First-principles data

formula	symmetry	system	method	average Mössbauer isomer shift (IS) referenced to InSb [mm/s]
K3Sb7O9S3	P63	121Sb Mössbauer spectrum	r2SCAN	-3.07
Ca2Rh4AuSb3	P-4m2	121Sb Mössbauer spectrum	r2SCAN	1.69
Mn5Sb4	P-6m2	121Sb Mössbauer spectrum	r2SCAN	0.04
tetragonal NbTiSi<sub>2</sub>Sb<sub>2</sub>	P4mm	121Sb Mössbauer spectrum	r2SCAN	0.26